DFT results

LiMgIrAl [F-43m]
functional: phonons alone in PBEsol, at 300 K
300 K mean free path of conduction electrons: 17.2 nm

LiMgNiSb [F-43m]
functional: phonons alone in r²SCAN, at 300 K
mean free path of conduction electrons at room temperature with the r2SCAN meta-GGA: 26.1 nm